Simulation summary

| Crystal | Space group | System | Theory | Remark | Result |
|---|---|---|---|---|---|
| superlattice of alternating (111) layers of perovskite SrZrO3 and BaZrO3 | - | 2 and 2 cation planes in turn, stress-free | HSE06 on r²SCAN+rVV10 geometries | not checked against measurements | total energy minus the combined energy of 0.5 SrZrO3 and 0.5 BaZrO3, each in the perovskite structure 54.5 meV per formula unit |
| monoclinic HfO2 | #14 | Y_Hf-Sc_Hf associate, charge 0, atom: Sc with 7 O at 2.06 to 2.29 Å, part of the defect | r2SCAN | - | ground-state Bader charge of Sc 2.09 e |
| surface reaction NH3* → NH2* + H* over Rh(211) in the presence of 1.7 adsorbed acac groups per nm² | - | 1.78 nm² cell, acac: acetylacetonate | harmonic transition-state theory on r²SCAN+rVV10//rev-vdW-DF2 | the same calculation in rev-vdW-DF2 missed its lab check on clean surfaces' barriers; the slab's lower magnetic state isn't used | log10 of the forward rate coefficient in s⁻¹ at 200 °C 2.7; log10 of the forward rate coefficient in s⁻¹ at 300 °C 4.5; log10 of the forward rate coefficient in s⁻¹ at 400 °C 5.8; log10 of the site-normalized backward rate constant in s⁻¹ at unit coverages, 300 °C 1.6 |
| W(CH3)6 on the Si-terminated tetragonal WSi2(112) surface at an initial H coverage of 7.2 atoms/nm² | - | 1.24 nm² cell | RPBE//rev-vdW-DF2 | the same calculation in rev-vdW-DF2 missed its lab check on clean surfaces | adsorption energy ΔE_ads (exothermic negative) 0.64 eV; adsorption energy difference from the bare surface (positive if weaker) 0.27 eV |
| diamond-cubic Ge | - | S_Ge-Al_Ge associate, in its lowest form at each charge | HSE06 | - | acceptor level (−/0) above Ev 0.64 eV; shift per unit pressure of the (0/-1) defect level measured from the valence band edge, ET − EV -10 meV/GPa; linear pressure coefficient of E_CBM − ε(0/-1) 61 meV/GPa |
| a-Al2O3 on (-201)-oriented β-Ga2O3 | - | O vacancy (charge 0; 0.8 Å into the β-Ga2O3 from the interface; nearest its centre are Ga at 1.5 Å, Ga at 1.9 Å and Ga at 2.3 Å) in a stack | PBEsol on HSE06 geometries | atoms' shifts narrowly missed their lab check; one small model of the interface; the glass has partly ordered | defect-induced initial-state Ga 2p core-level shift for one atom 1.5 Å from the defect center -0.11 eV; defect-induced initial-state Ga 2p core-level shift for one atom 1.9 Å from the defect center 0.30 eV; defect-induced initial-state Ga 2p core-level shift for one atom 2.3 Å from the defect center 0.43 eV; defect-induced initial-state O 1s core-level shift for one atom 2.6 Å from the defect center 0.41 eV; defect-induced O 1s core-level binding energy shift (initial-state approximation, single atom at 2.7 Å from the defect centre, lower-valued of 2 groups there) -0.14 eV; change in O 1s binding energy on introducing the defect (initial-state model, single atom, higher in value of 2 kinds of site 2.7 Å from the defect centre) 0.15 eV |
| gas-phase reaction MoCp2 + SiF(OH)(OSiH3)2 → MoH(OSiF(OSiH3)2)Cp2 | - | second reactant: a molecular model of a silanol beside a fluoride; surface modeled: silica | ωB97X-D3(BJ) | - | 298 K reaction entropy at 1 bar -234.2 J/(mol K); ZPE contribution to the enthalpy of reaction 11.0 kJ/mol |
| ordered Hf0.5Zr0.5O2 | #4 | Sr_Zr, an ordered alloy | HSE06 | the carriers may be the host's own; a charge may not be stable; the host's gap may be too narrow | transition level (0/2+) above Ev 0.74 eV; transition level (0/2+) below Ec 5.00 eV |
| Re | #194 | freestanding 3.11-nm-thick (10-10)-oriented thin film, 26 atomic layers, both faces Re-terminated and cut 0.80 Å above the next layer, 300 K, current along [1-210] | PBEsol + non-self-consistent spin-orbit coupling on rescaled r²SCAN geometries | not checked against measurements | width-normalized ballistic conductance 33.6 G₀/nm; specific ballistic conductance Gb/A 0.841 ×10¹⁵ S/m²; ballistic conductance per unit area normalised by its bulk value 0.865; conductivity ratio σ/σ_bulk assuming equal, constant relaxation times 0.695 |
| zinc-blende Si0.5Ge0.5 | - | Hg_Si, an ordered alloy, charge 0, spin 1, about C3v symmetry, nucleus: Si with 4 Ge at 2.39 to 2.41 Å, 2.39 Å from the atom with the most spin, mean of 6 alike | HSE06 | the ground state is unsure; the isotropic part lacks core polarization | Si-29 contact hyperfine constant -1.28 MHz; ²⁹Si dipolar hyperfine coupling T (A∥ = a_iso + 2T) -2.04 MHz |
| h-BN | - | O_N-Mg_B associate, at the measured lattice, charge +1, spin 1/2, about Cs symmetry, nucleus: N with 2 B at 1.42 to 1.43 Å and 1 Mg at 1.95 Å, with the most spin, mean of 2 alike | r²SCAN on HSE06 geometries | in a test radical the isotropic part was over 25% off the all-electron value | a_iso(¹⁴N) 47.7 MHz; ¹⁴N dipolar HFCC A_dip (A∥ = A_iso + 2A_dip) 20.6 MHz |
| N on Si's site near the interface of pseudomorphic Si0.75Ge0.25 on Si(001) | - | 0.3 Å into the Si0.75Ge0.25 from interface 1 | HISS | one site in one model; the same calculation in HSE06 missed its lab check | ε(+1/0) − E_VBM, Si0.75Ge0.25 0.12 eV; ε(0/-1) − E_VBM, Si0.75Ge0.25 0.84 eV |
| the reactant complex of the gas-phase ligand exchange RhCl3 + Al(N(CH3)2)3 → Rh(N(CH3)2)Cl2 + Al(N(CH3)2)2Cl | - | singlet | ωB97X-D3(BJ) | - | bond length d_Rh–Al of the additional bond between the two reacting species 2.31 Å; Mayer bond order (MBO) of the additional Rh–Al bond linking the reactants 0.37; bond length d_Rh–N of the additional bond between the two reacting species 2.37 Å; Mayer bond order (MBO) of the additional Rh–N bond linking the reactants 0.25; net Hirshfeld charge on the first reactant moiety -0.45 e |
| aqueous acid attack by H3O⁺ on cluster-modeled SiGe (SiH(GeH3)2-OH) with hydrolytic Si-O bond rupture | - | 3 further explicit waters, etchant at 1 mol/L, associative path | ωB97M-V/SMD//B3LYP-D4 | this method missed its lab check; a structure keeps a stray imaginary mode; probably too high, as the hydronium must stay beside the bond | electronic energy change from the isolated reactants to the product complex -37.1 kJ/mol |
| one chlorine atom introduced into the amorphous Ti35Al15N50 structure | - | mean over cells, no tunneling | RPBE + harmonic transition-state theory on rescaled r²SCAN geometries and vibrations | not checked against measurements; the glass itself settled at a site, which makes this unsure; the glass itself settled at a saddle, which makes this unsure; a cell of the glass isn't fully settled; the settled glass's own saddles weren't calculated, which makes the barrier unsure; a most stable site has a host atom moved to another place, and a lower one may have been missed; one hop may have a higher saddle; an unconverged hop may be higher; leaves out a cell with no converged saddle; for H in metallic glasses such barriers are mostly above the measured ones; a learned potential made the glass; may be off by several orders of magnitude | log10 diff. coeff. (m²/s) at 25 °C -67.8; log10 diff. coeff. (m²/s) at 100 °C -55.6; log10 diff. coeff. (m²/s) at 400 °C -33.9 |
| zinc-blende GaP | - | Ta_Ga, in its lowest form at each charge | DD-r²SCAN | not checked against measurements | relaxation volume for q = +1, EF at the VBM 8.5 Å³; relaxation volume ΔV_rel of the +1 charge state, Fermi energy at the conduction band edge 5.7 Å³; lowest (most negative or least positive) strain derivative of the formation energy among defect orientations, (001) biaxial tension, charge state +1, Fermi level at the valence band maximum -68 meV/%; largest (most positive) strain derivative of the formation energy among defect orientations, (001) biaxial tension, charge state +1, Fermi level at the valence band maximum -29 meV/%; rate of change of the formation energy with uniaxial-stress tensile strain along [110], q = +1, Fermi energy at the valence band edge, lowest value over orientations -34 meV/%; strain coefficient of the formation energy (tension positive) for uniaxial loading along [110] with free lateral relaxation, most positive over orientations, charge +1, Fermi level at EV -14 meV/% |